Simulation summary

Sc3AlAs4S16 [I-4] by DFT (LDA) => V/N 22.3 Å3/atom